Calculated properties

MnS2 (R-3m), sheet, 2 layers by DFT (LDA) -> N(E) within ~0.2 eV of EF 0.487 states/eV per atom, spin polarisation of the electronic states near the Fermi level -18.33 %, largest single-site spin moment (m_max) 2.716 μ_B
intermetallic Sr2RhZn (R3m, #160), (11-20) slab, 8.6 Å thick film by BLYP (remark: doubtful) -> N(E) within ~0.2 eV of EF 0.566 states/eV per atom
lautite (CuAsS), (1 1 0) slab, 3.6 Å thick film by DFT-PBEsol -> N(E) within ~0.2 eV of EF 0.469 states/eV per atom
yttrium boride (YB4) (P4/mbm, #127), (1 0 1) slab, 6.9 Å thick film by TM -> N(E) within ~0.2 eV of EF 0.180 states/eV per atom
AlB2-type TaB2 (P6/mmm, #191), (10-11) slab, 8.3 Å thick film by r2SCAN+SOC -> N(E) within ~0.2 eV of EF 0.203 states/eV per atom
calcium manganese iron germanide (CaMnFeGe2) (I-4m2, #119), (1 0 0) slab, 5.8 Å thick film by DFT-PBEsol -> N(E) within ~0.2 eV of EF 0.625 states/eV per atom, spin polarisation of the electronic states near the Fermi level -16.47 %, largest single-site spin moment (m_max) 2.816 μ_B
intermetallic TaNb2Co9, (0001) thin film, around 12 Å in thickness, indices relative to the ordered structure's axes, outermost Co exchanged for Pt by DFT-HSE06 -> N(E) within ~0.2 eV of EF 0.293 states/eV per atom, spin polarisation of the electronic states near the Fermi level -17.54 %, largest single-site spin moment (m_max) 1.445 μ_B
beta-MoB (Cmcm) by DFT-PBEsol -> N(E) within ~0.2 eV of EF 0.441 states/eV per atom, avg. Fermi velocity vF 5.855 10⁵ m/s
intermetallic Sc2Pt2Ga (Immm, #71), (1 0 0) slab, 6.3 Å thick film by optB88-vdW -> N(E) within ~0.2 eV of EF 0.787 states/eV per atom
scandium zirconium nitride (ScZr4N5) (I4/m, #87), (1 1 0) slab, 5.1 Å thick film by DFT-r2SCAN -> N(E) within ~0.2 eV of EF 0.326 states/eV per atom
intermetallic Pt4In (Imma, #74), (0 0 1) slab, 6.9 Å thick film by DFT-HSE06 -> N(E) within ~0.2 eV of EF 0.632 states/eV per atom
intermetallic Cu4Al3 (R3m, #160), (11-20) slab, 5.4 Å thick film by OFR2 -> N(E) within ~0.2 eV of EF 0.422 states/eV per atom
intermetallic WMo2Cr (P4mm, #99) by DFT (LDA) -> N(E) within ~0.2 eV of EF 0.630 states/eV per atom, avg. Fermi velocity vF 4.022 10⁵ m/s
intermetallic WRh3 (P6_3/mmc, #194) by TM -> N(E) within ~0.2 eV of EF 0.751 states/eV per atom
ordered Zr0.8Ti0.2C (I4/mmm, #139), (0 0 1) slab, 11.5 Å thick film by DFT-HSE06 -> N(E) within ~0.2 eV of EF 0.114 states/eV per atom
intermetallic PtPd4Bi (C2/m, #12) by rev-vdW-DF2 -> N(E) within ~0.2 eV of EF 0.682 states/eV per atom
intermetallic Mg2La8In (C2/m, #12), (0 0 1) slab, 15.2 Å thick film by rMS-RPBEl -> N(E) within ~0.2 eV of EF 1.165 states/eV per atom
PtPd2Ag6 (C2/m), (100) surface, 8.4 Å film by DFT-PBEsol -> N(E) within ~0.2 eV of EF 0.356 states/eV per atom
calcium platinum hydride (CaPtH4), (001) thin film, around 10 Å in thickness, indices relative to the ordered structure's axes, outermost H exchanged for Br by TM -> N(E) within ~0.2 eV of EF 0.214 states/eV per atom
intermetallic Ni3In4 (C2/m, #12) by DFT-PBEsol -> N(E) within ~0.2 eV of EF 0.545 states/eV per atom
Ba2CuZn (P63/mmc), (10-11) surface, 11.2 Å film by DFT-PBEsol -> N(E) within ~0.2 eV of EF 0.966 states/eV per atom
intermetallic Sc3Rh2In3 (P-62m, #189), (10-10) slab, 12.8 Å thick film by r2SCAN+SOC (remark: doubtful) -> N(E) within ~0.2 eV of EF 0.594 states/eV per atom
zirconium tungsten vanadium carbide (Zr2WVC4), (11-20) thin film, ~8 Å thick, outermost Zr replaced by Hf by HSE12s -> N(E) within ~0.2 eV of EF 0.264 states/eV per atom
ordered Mg1.5Zn1.5Ga (Cmcm, #63), (0 1 0) slab, 10.2 Å thick film by DFT-r2SCAN -> N(E) within ~0.2 eV of EF 0.305 states/eV per atom
intermetallic Ru4AuAl5 (P4/mmm, #123), (1 1 0) slab, 6.4 Å thick film by DFT (LDA) -> N(E) within ~0.2 eV of EF 0.790 states/eV per atom
nickel gold silicide (Ni4Au2Si7) (C2/m, #12), (0 0 1) slab, 7.5 Å thick film by DFT-HSE06 -> N(E) within ~0.2 eV of EF 0.362 states/eV per atom
Ba2Pt6SiAs (R-3m), (11-20) surface, 13.4 Å film by DFT-r2SCAN -> N(E) within ~0.2 eV of EF 0.279 states/eV per atom
Ba2Mn3As2O2 (I4/mmm) by DFT-r2SCAN (remark: not the ground state; doubtful: it relaxed to a cell whose proportions differ from the given one's by over 8%) -> N(E) within ~0.2 eV of EF 0.351 states/eV per atom, spin polarisation of the electronic states near the Fermi level -47.73 %, largest single-site spin moment (m_max) 4.359 μ_B
OsNaOCl4 (C2/m, #12), isolated sheet, N = 2 layers by optB88-vdW (remark: doubtful) -> N(E) within ~0.2 eV of EF 0.786 states/eV per atom, largest single-site spin moment (m_max) 0.017 μ_B
lanthanum antimonide (La2Sb) (Pnma, #62), (1 1 0) slab, 8.1 Å thick film by r2SCAN+D4+SOC -> N(E) within ~0.2 eV of EF 0.921 states/eV per atom
copper silicide (Cu3Si) (Pm-3m, #221), (1 1 1) slab, 10.4 Å thick film by BEEF-vdW (remark: doubtful) -> N(E) within ~0.2 eV of EF 0.375 states/eV per atom
radium strontium platinum oxide (Ra2SrPtO6) (Fm-3m, #225), (1 1 0) slab, 9.1 Å thick film by DFT-PBEsol -> N(E) within ~0.2 eV of EF 1.025 states/eV per atom